Calculated properties

1. cuprite cuprous oxide, at 3 gigapascals: PBEsol lattice constant a 4.201 Å, density 6.408 g/cm³, mean distance to the nearest neighbour 1.819 Å, shortest distance from Cu to its first shell of neighbours 1.819 Å, longest distance from Cu to its first shell of neighbours 1.819 Å, change in volume -2.164 % [experimental value: Cu2O (cubic, Pn-3m) at ambient pressure: a = 4.26 Å, density = 6 g/cm³ (298 K)]
2. MgCd2ZnO4 (Pm), +5.4% shear strain between [100] and [010]: PBEsol energy relative to the unstrained cell 3.213 meV/atom, shear stress 1.420 GPa
3. tetragonal BaTiO3 (P4mm), +2.4% biaxial strain in the (100) plane: rigid-ion Morse (force field) (remark: doubtful) energy relative to the unstrained cell 8.915 meV/atom, mean in-plane stress, positive in tension 4.477 GPa
4. In$_5$GaN$_6$ (P3m1), -1.2% strain applied along the [0001] axis: SevenNet-0 (machine-learned potential) volume 15.3 Å³ per atom
5. Rh$_2$MnCa$_7$O$_{12}$ (R32): PBE+U volume 12.6 Å³ per atom
6. NiCo$_3$Si$_8$ (R$\bar{3}$m), at 10 gigapascals: PBE volume 12.3 Å³ per atom
7. CdZnSeTe (P3m1): HSE03 computed band gap 0.65 eV
8. PbCd5S2Se4 (Cm), -0.75% uniaxial strain along [010]: GLLB-SC computed band gap 1.58 eV